{"compound": "cubic AgSc3S4", "space_group": "Pm-3m, #221", "method": "DFT (PBEsol)", "volume [Å³/atom]": 17.6}
{"compound": "rock-salt SrO", "space_group": "Fm-3m", "method": "DD-r2SCANH with spin-orbit coupling", "excess of the least direct gap over the band gap by DD-r2SCANH [eV]": 0.08}
{"compound": "monoclinic K2Hf3Se6", "space_group": "C2/m, #12", "method": "r2SCAN+rVV10", "net magnetic moment [μB/atom]": 0.00}
{"compound": "Ba(N3)2", "space_group": "C2/m", "method": "HSE06, of the electrons alone, at long wavelengths", "birefringence": 0.473, "refractive index": 1.619}